Computed values

When the iron-lithium pair (Fe_Ga–Li_i) in GaN (charge 0, spin 2, about Cs symmetry, nucleus: N with 1 Li at 1.89 Å, 3 Ga at 1.93 to 1.97 Å and 1 Fe at 2.15 Å, 2.15 Å from the atom with the most spin, mean of 2 alike) is calculated with HSE06, the ¹⁴N principal hyperfine coupling constant (smallest in magnitude) is 2.69 MHz, the intermediate-magnitude principal value of the ¹⁴N hyperfine tensor is 3.15 MHz, the largest-magnitude principal value of the ¹⁴N hyperfine tensor is 4.89 MHz and the core polarisation term of the ¹⁴N isotropic HFCC is -0.43 MHz.
When iridium on the aluminum site (Ir_Al) in AlN (charge 0, spin 1, about C3v symmetry, nucleus: N with 3 Al at 1.90 Å and 1 Ir at 2.06 Å, 2.06 Å from the atom with the most spin) is calculated with HSE06, the ¹⁴N principal hyperfine coupling constant (smallest in magnitude) is 0.19 MHz, the intermediate-magnitude principal value of the ¹⁴N hyperfine tensor is 0.19 MHz, the largest-magnitude principal value of the ¹⁴N hyperfine tensor is -2.26 MHz and the core polarisation term of the ¹⁴N isotropic HFCC is -0.26 MHz.